Computed values

CoNiPt2 (space group No. 65), (010) plane strained biaxially by -1% by PBEsol => longest Pt–X distance (X = first-shell neighbor) 2.646 Å, lattice strain perpendicular to the (010) planes 1.154 %
Al3N4Sc (space group No. 8) by r2SCAN => average of the 4 shortest interatomic distances from the Sc site 2.045 Å
NbO4Zr (space group No. 115), +2.4% biaxial (001) strain at constant perpendicular cell length by PBEsol => avg. NN distance r_NN 2.079 Å, shortest center-to-vertex distance in the Zr coordination polyhedron 2.094 Å, longest Zr–X distance (X = first-shell neighbor) 2.094 Å
CN3Nb2Ti2 (space group No. 139), +3.6% shear deformation between [110] and [001] by LDA => density of states within about 0.2 eV of the Fermi energy 0.407 states/eV per atom, energy difference ΔE with respect to the unstrained lattice 6.432 meV atom⁻¹, τ 5.679 GPa